Computed values

* MgSnBr6 (R-3, #148): DFT-r2SCAN atomic volume 28.9 Å3/atom
* LaPdTe (P-6m2, #187): SG4 atomic volume 24.3 Å3/atom